Simulation summary

Crystal, Space group, System, Method, Remark, Result
alpha-quartz silicon dioxide, -, "substitutional scandium on the silicon site (Sc_Si), net spin 1 μB at charge 0 and 0 μB at charge -1", DD-r2SCAN + one-dimensional multiphonon theory with HSE06 coupling, "from an extrapolated curve; other routes probably dominate; near or past the s-wave limit, so it only shows fast capture; such values missed their lab check badly, and real capture can be far faster", "direct multiphonon hole capture cross-section at 300 K, charge state -1 9.5e-17 cm²"
4H-silicon carbide, -, "vacancy–gallium defect pair (Vac_C–Ga_Si), on the hexagonal site of Si and the quasi-cubic site of C, net spin 1 μB at charge 0 and 0 μB at charge -1, in a metastable form at charge 0", r2SCAN + one-dimensional multiphonon theory with HSE06 coupling, "a lower electronic state was found; such values missed their lab check badly, and real capture can be far faster", direct MPE electron capture cross section at 300 K (initial charge 0) 3.7e-16 cm²
wurtzite GaN, P63mc, "Ga on N's site, net spin 2 μB at charge +2 and 3 μB at charge +1", HISS + one-dimensional multiphonon theory with HSE06 coupling, "other routes probably dominate; depends on where the coupling is taken; such values missed their lab check badly, and real capture can be far faster", direct MPE electron capture cross section at 300 K (initial charge +2) 4.3e-23 cm²
baddeleyite-type hafnia, -, "boron in an interstitial position (B_i), net spin 1 μB at charge +2 and 0 μB at charge +1, in a metastable form at charge +2", DD-r2SCAN + one-dimensional multiphonon theory with HSE06 coupling, "one charge is never the lowest (negative U); other routes probably dominate; such values missed their lab check badly, and real capture can be far faster", direct MPE electron capture cross section at 300 K (initial charge +2) 2.2e-18 cm²
HfZrO4, Pc, "Y on Hf's site, net spin 1 μB at charge 0 and 0 μB at charge -1", HSE06 + one-dimensional multiphonon theory, "the same atoms are lower as another defect; the host also self-traps holes; from an extrapolated curve; near or past the s-wave limit, so it only shows fast capture; such values missed their lab check badly, and real capture can be far faster", "direct multiphonon hole capture cross-section at 300 K, charge state -1 5.6e-14 cm²; direct multiphonon hole capture cross-section at 150 K, charge state -1 6.2e-14 cm²; direct multiphonon hole capture cross-section at 450 K, charge state -1 5.1e-14 cm²; Cp (300 K, direct multiphonon capture, defect charge q = -1 before capture) 4.1e-07 cm³/s; Ea of the hole-capture cross-section σp(T) around 300 K (initial charge state q = -1) 0.00 eV"
diamond cubic Si, Fd-3m, "interstitial Zr, net spin 2 μB at charge +2 and 3 μB at charge +1", DD-r2SCAN + one-dimensional multiphonon theory with HSE06 coupling, "the spin is unsure; from an extrapolated curve; other routes probably dominate; such values missed their lab check badly, and real capture can be far faster", "direct multiphonon hole capture cross-section at 300 K, charge state +1 4.3e-18 cm²"
β-Si3N4, P63/m, "O on N's site, on the N site with 3 Si neighbours at a mean 1.73 Å, net spin 1 μB at charge 0 and 0 μB at charge -1", DD-r2SCAN + one-dimensional multiphonon theory with HSE06 coupling, "one charge is never the lowest (negative U); such values missed their lab check badly, and real capture can be far faster", direct MPE electron capture cross section at 300 K (initial charge 0) 1.9e-18 cm²
IGZO, "P2/m, no. 10", "substitutional silver on the gallium site (Ag_Ga), with its cations ordered, net spin 0 μB at charge 0 and 1 μB at charge -1", HSE06 + one-dimensional multiphonon theory, "other routes probably dominate; such values missed their lab check badly, and real capture can be far faster", "direct multiphonon hole capture cross-section at 300 K, charge state -1 4.2e-18 cm²; direct multiphonon hole capture cross-section at 150 K, charge state -1 4.3e-18 cm²; direct multiphonon hole capture cross-section at 450 K, charge state -1 5.3e-18 cm²; Cp (300 K, direct multiphonon capture, defect charge q = -1 before capture) 3.4e-11 cm³/s; Ea of the hole-capture cross-section σp(T) around 300 K (initial charge state q = -1) 0.01 eV"